DFT results

We ran r²SCAN+rVV10 on RaClF [P4/nmm] and found that its atomic volume is 24.9 Å³/atom. When Mn2RhI6 [C2/m] is calculated with r²SCAN+U+rVV10, the atomic volume is 32.6 Å³/atom. When Ta5Nb6Sb [Immm] is calculated with r2SCAN, the atomic volume is 18.2 Å³/atom. We ran r2SCAN on Fe2Pd9Au [P4/mmm] and found that its atomic volume is 14.8 Å³/atom.